Simulation summary

- CaHfH6 (R-3m), on the lattice of SrHfH6: PBE mean nearest-neighbour (NN) spacing 2.040 Å, average nearest-neighbor distance at the 14-coordinate Ca site 2.503 Å
- FePTe3 (C2/m, No. 12): rev-vdW-DF2 DOS near E_F (about ±0.2 eV) 0.493 states/eV per atom
- HfSnO4 (hafnium tin oxide) (P2_1/c, No. 14), +2% [001] uniaxial strain: HSE06@PBE calculated bandgap energy 4.3 eV
- GaAl2NP2 (Imm2, No. 44): PET-OMAD-S (machine-learned potential) Hill shear modulus 54.45 GPa, Young's modulus (Voigt–Reuss–Hill average) 138.3 GPa, Poisson's ratio (Hill) 0.270, Vickers hardness predicted by an empirical model 8.222 GPa, longitudinal sound velocity v_l (polycrystalline) 7.221 km/s, polycrystalline transverse sound velocity 4.056 km/s
- MnNiP (manganese nickel phosphide) (P-62m, No. 189), (11-20) plane strained biaxially by +1.6%: PBEsol DOS near E_F (about ±0.2 eV) 0.596 states/eV per atom, degree of spin polarisation around E_F -60.12 %, highest spin moment of any atom 2.361 μB, strain energy per atom 5.245 meV per atom, average in-plane stress (tensile positive) 4.983 GPa
- Fe-Ga compound Fe2Ga (Cmmm, No. 65): PBEsol length of lattice vector a 4.043 Å, cell length b 7.007 Å, lattice constant c 2.505 Å, ρ_calc 8.489 g/cm³, mean nearest-neighbour (NN) spacing 2.389 Å
- In2AlAs3 (indium aluminum arsenide) (I-4m2, No. 119): PET-OMat-S (machine-learned potential) (remark: without LO-TO splitting) maximum zone-center phonon frequency (no LO-TO splitting) 332 1/cm
- W-Ir-Pt compound W2IrPt (Pmm2, No. 25), (100) plane strained biaxially by -1.5%: optB88-vdW volume 15 A^3/atom
- BaEu2MoO6 (barium europium molybdenum oxide) (Fm-3m, No. 225): PBE+U enthalpy of formation -2.6 eV per atom
- ordered Hf0.25Zr0.75O2 (P-4m2, No. 115), (001) plane strained biaxially by -0.8%: PBE hole eff. mass (directional harmonic avg.) 1.255 m0, strain energy per atom 2.647 meV per atom, average in-plane stress (tensile positive) -4.436 GPa
- NaMgAs (sodium magnesium arsenide) (P4/nmm, No. 129), -1.5% strain along [100], no Poisson relaxation: r2SCAN (remark: without LO-TO splitting) maximum zone-center phonon frequency (no LO-TO splitting) 320 1/cm
- ordered Ba0.5Sr0.5RuO3 (Imm2, No. 44), (001) plane strained biaxially by -1%: SevenNet-l3i5 (machine-learned potential) volume 13 A^3/atom
- MgSr2TeO6 (P4/mmm), at 2 GPa: r2SCAN dilatation ΔV/V -1.692 %
- Cu2MnSnS4 (copper manganese tin sulfide) (Fmm2, No. 42): PBEsol volume 20 A^3/atom
- Sn6C5Ge (P3m1, No. 156): r2SCAN+rVV10 (remark: doubtful) lattice constant c 18.39 Å
- Ga5AlN6 (gallium aluminum nitride) (P3m1, No. 156): r2SCAN+rVV10 (remark: doubtful: it includes the strain energy of another functional's geometry) enthalpy of formation -0.9 eV per atom
- Ni2NCl (P-4m2): PBEsol ρ_calc 5.573 g/cm³, mean nearest-neighbour (NN) spacing 1.959 Å, length of lattice vector a 2.924 Å, lattice constant c 5.813 Å, average nearest-neighbor distance at the 2-coordinate Ni site 1.844 Å
- Sc3GaN4 (P63mc): PET-OMAD-S (machine-learned potential) volume 13 A^3/atom
- ordered Sn0.5Si0.5O2 (C222_1, No. 20), +2% biaxial strain in (001), no Poisson relaxation: MACE-MPA-0 (machine-learned potential) strain energy per atom 1.987 meV per atom, average in-plane stress (tensile positive) 0.876 GPa
- ordered GaP0.6As0.4 (R3m, No. 160), -1% [0001] uniaxial strain: PBE+D3(BJ) calculated direct band gap 1.122 eV; vs expt.: GaP0.6As0.4 (alloy, F-43m): smallest direct gap = 2.16 eV (polycrystal, 1e+17 carriers per cm³, 300 K, electroreflectance)
- Ru3IrO8 (C2/m), -1.5% biaxial strain in the (001) plane: MACE-MPA-0 (machine-learned potential) strain energy per atom 3.612 meV per atom, average in-plane stress (tensile positive) -3.430 GPa
- ordered W0.5Mo0.5S2 (P-6m2, No. 187): PET-OMAD-S+D3(BJ) (machine-learned potential) volume 16 A^3/atom
- Mo-Ni-Ga compound Mo2Ni9Ga3 (P-3m1, No. 164): PBE volume 14 A^3/atom
- BaSrOS (R3m, No. 160): PBE hole eff. mass (directional harmonic avg.) 0.664 m0, Hill shear modulus 21.98 GPa, Young's modulus (Voigt–Reuss–Hill average) 58.09 GPa, elastic stiffness c11 76.75 GPa, elastic stiffness c12 48.95 GPa